At the r²SCAN+rVV10 level, (OF2)(PF5) [C2/m] shows a bulk elastic modulus of 10 GPa.